Calculated properties

## GeBi4S7 [#8], neutral Ge-on-S antisite (site 5 of 7), 36-atom supercell
r2SCAN+rVV10 results
calculated HOMO-LUMO gap: 0.000 eV

## Y4CSn2 [#139]
PBEsol results
remark: without LO-TO splitting
highest Γ-point phonon frequency: 484 1/cm

## AuSn4Sb3 [#31], Ga substitutional on Sn (site 1 of 3), site fraction 1/16
HSE06 results
D(E) averaged from about 0.4 eV below to about 0.4 eV above E_F: 0.170 states/eV per atom

## NbSi [P213]
HSE12s+SOC results
calculated band gap: 0.00 eV

## CsRbY2Se4 [#187], (11-20) face, d_slab = 10.4 Å
revTPSS results
ionization energy: 4.07 eV

## ScInGaN3 [#12], neutral Sc monovacancy, 24-atom supercell
r2SCAN results
net spin magnetisation per cell: 3 μ_B
largest atomic spin magnetic moment: 0.586 μ_B

## BaRu2O8 [#12], (110) face, d_slab = 9.4 Å
r2SCAN results
magnetic moment per atom: 0.18 μB per atom

## ScHf2Si2 [P4/mbm], (100) surface, 10.5 Å film
PBEsol results
surface energy σ: 2.30 J m⁻²

## Mg3Zn5O8 [#6]
LDA results
remark: doubtful: it includes the strain energy of another functional's geometry
ΔE_f: -2.21 eV atom⁻¹

## RbScHgBr6 [#149]
PBEsol results
Voigt–Reuss–Hill shear modulus: 3.58 GPa
isotropic Young's modulus in the Voigt–Reuss–Hill (VRH) scheme: 9.82 GPa
elastic stiffness constant C11: 25.97 GPa
elastic stiffness constant C12: 15.88 GPa
elastic stiffness constant C13: 9.86 GPa

## IrNi6Cu [#123], Fe substitutional on Ni (next to 4 Ir and 8 Ni), site fraction 1/24
PBEsol results
cell length a: 3.545 Å
cell length c: 7.005 Å
avg. dopant–NN distance (12 neighbors): 2.511 Å
change in average atomic volume: 0.333 %

## W2NCl8 [#2], C substitutional on N, site fraction 1/4
LDA results
D(E) averaged from about 0.4 eV below to about 0.4 eV above E_F: 0.524 states/eV per atom